DFT results

- C40 MoSi2, aluminum interstitial (Al_{i}): HSE06 (remark: a further charge may be stable; a lower state may be missing; this method missed its lab check) lowest stable defect charge state 0.00 e
- amorphous 10:1:1 indium-gallium-zinc oxide, O atom (bonded to 2 In, 1 Ga and 1 Zn; 3.99 Å from the defect) at interstitial H (charge -1; as a hydroxyl; nearest metals In at 2.6 Å, In at 2.7 Å, In at 2.7 Å, In at 2.8 Å and In at 2.9 Å): r2SCAN (remark: not checked against measurements; a learned potential made the glass; it may ionize in a larger cell; metals trap two of the electrons, and in HSE06 such forms are almost never as stable as charge +1; without the cell's charged background, about 0.2 eV higher per unit of positive charge; with the core hole its sign may differ) initial-state O 1s core-level shift (CLS) from the mean O binding energy in the defect-free film 0.14 eV, initial-state O 1s core-level binding energy shift relative to the same atom in the defect-free structure 0.01 eV
- gaseous HfCpMe2⁻, singlet, anion of: (cyclopentadienyl)dimethylhafnium: ωB97X-D3(BJ) distance from the Hf centre to the nearest ligand C atom 2.275 angstrom, maximum Hf–C distance (central atom to ligand) 2.591 angstrom, bond angle ∠(C–Hf–C) 122 °, min ∠(C–Hf–Cp) 114 °, largest C–Hf–Cp(centroid) angle 124 °
- the aqueous conversion of [La(C6H4O2)(H2O)7]⁺ (capped square antiprismatic, singlet, ligand bound by 2 phenolic O) to [La(C6H4O2)(H2O)6]⁺ (dodecahedral, singlet, ligand bound by 2 phenolic O), balanced by liquid water; ligand, in any protonation state: catecholate: r2SCAN-D4/SMD//B3LYP-D4 with no outer waters (remark: not checked against measurements) ΔG° at 25 °C 4.2 kJ/mol
- Ge at the Σ3 (111)[1-10] symmetric tilt grain boundary in bcc Mo, one solute atom per 0.69 nm²: r2SCAN (remark: this method missed its lab check) E_seg,min (from a bulk Mo substitutional site, negative if bound) -0.91 eV
- gas-phase oxidative addition Ir(C2H4)Cp + SiH2Cl2 → IrH(SiHCl2)(C2H4)Cp: ωB97X-D3(BJ) net atomic charge of Ir in the product from Hirshfeld population analysis 0.11 e
- amorphous-phase Ga2O3, O atom (bonded to 3 Ga at 1.82 to 1.98 Å) (the higher in coupling of 2 such), defect-free, quenched sample 4: r2SCAN with semicore states (remark: such values missed their lab check; a learned potential made the glass) NQCC C_Q for ¹⁷O 5.48 MHz
- t-Hf0.5Zr0.5O2:Ba (P42/nmc) with 3.12% Ba on the cation sublattice and 1.56% charge-compensating V_O on the O sublattice, clamped to the polar phase's (001) plane at +2% biaxial strain, in its own lowest orientation, one quasi-random Zr16Hf15BaO63 cell: r2SCAN (remark: not checked against measurements; the tetragonal cell is distorted, and is tetragonal only on average) pseudocubic short-axis length 5.102 angstrom, intermediate pseudocubic lattice parameter 5.156 angstrom, longest pseudocubic lattice constant 5.394 angstrom
- conversion of adsorbed Rh(CH3)(CO)2 and adsorbed hydrogen into adsorbed Rh(CO)2 and adsorbed CH4 on Rh(111): harmonic transition-state theory on RPBE//rev-vdW-DF2 log10(kf/s⁻¹) at 200 °C, per site at unit coverages 7.5, log10(kf/s⁻¹) at 300 °C, per site at unit coverages 8.7, log10(kf/s⁻¹) at 400 °C, per site at unit coverages 9.6, log10 of the reverse rate coefficient in s⁻¹ per surface site at 300 °C, for unit coverages of the reacting species 3.9
- free pair of neutral arsenic and ruthenium atoms, lowest electronic state found, relative to the separate atoms: scalar-relativistic CCSD(T) (remark: not checked against measurements) pair interaction energy at an interatomic distance of 1 Å 163.1 eV, pair interaction energy at an interatomic distance of 1.1 Å 102.1 eV, pair interaction energy at an interatomic distance of 1.2 Å 62.74 eV, pair interaction energy at an interatomic distance of 1.3 Å 37.96 eV, pair interaction energy at an interatomic distance of 1.4 Å 22.30 eV, pair interaction energy at an interatomic distance of 1.5 Å 12.37 eV
- rutile cell of 8 TiO2 formula units with 1 Ti replaced with Zn and 1 O atom removed, lowest arrangement found, stress-free, space group Cm: r2SCAN+rVV10 (remark: not checked against measurements) mean zinc–ligand distance 1.997 angstrom, minimum Zn bond distance d_min 1.979 angstrom, effective coordination number of Zn 5, maximum displacement of zinc atoms from their ideal sites 0.14 angstrom, mean titanium–ligand distance 1.931 angstrom, minimum Ti bond distance d_min 1.745 angstrom
- bare Ru(0001), reaction Ru(tmm)(CO)3 → C7H5O3Ru* + H* (by C-H scission; Ru(tmm)(CO)3 = tricarbonyl(trimethylenemethane)ruthenium) at a full inhibitor layer of pivalic acid (bound by tBuCOOH → C5H9O2* + ½ H2; 3.8 per nm²), less one molecule per cell,, 1.57 nm² cell: optB88-vdW//r2SCAN+rVV10 (remark: not checked against measurements; the inhibitors move aside, over an unknown barrier) reaction energy from the separated reactants to the adsorbed products -0.56 eV
- surface reaction CH3C(CH)(CH3)NH2_ads → CH3C(C)(CH3)NH2_ads + H_ads on single-crystal Co(0001): optB88-vdW//rev-vdW-DF2 (remark: the same calculation in rev-vdW-DF2 missed its lab check) activation energy (Ea) relative to the adsorbed reactant state 0.31 eV
- a free-standing (-111) film of 6 cation layers cut from monoclinic (P21/c) HfO2, bare, doped with 1 Ba for Hf and 1 O vacancy per 44 Å² cell, dopants in the outermost cation layer: r2SCAN+rVV10 (remark: not checked against measurements) ⟨ECoN⟩ of Ba 4.9, mean barium bond length ⟨d⟩ 2.577 angstrom, avg. Ba partial charge (Bader) 1.61 e, minimum distance between Ba and the oxygen vacancy 1.75 angstrom, bond-vector change averaged over bonds far from the dopants 0.01 angstrom
- gas-phase reaction CHF3 → CF2 + HF: PBE0-D3(BJ) magnitude of the imaginary vibrational wavenumber at the saddle point 1238 cm-1, C–F distance in the transition state, breaking bond 1.977 angstrom, C–H distance in the transition state, breaking bond 1.204 angstrom, F-H bond length in the transition state (forming bond) 1.236 angstrom
- amorphous Ga-Zn oxide (Ga:Zn = 1:2), Zn atom (neighbours O at 1.93, 1.97 and 2.02 Å; H at 2.25 Å; nearest metal Zn at 2.89 Å; 2.18 Å from the defect) at an O vacancy holding one H (charge 0; as H on metal; the missing O was bonded to 1 Ga and 3 Zn; nearest metals Ga at 1.8 Å, Zn at 2.1 Å, Zn at 2.2 Å, Zn at 3.0 Å and Ga at 3.3 Å): LAK on r2SCAN geometries (remark: a learned potential made the glass; this form is never the stable one in HSE06) local s spin magnetization inside the PAW sphere 0.015 electrons, on-site p spin magnetisation within the PAW radius 0.012 electrons, d component of the site-projected spin magnetisation (PAW sphere) 0.015 electrons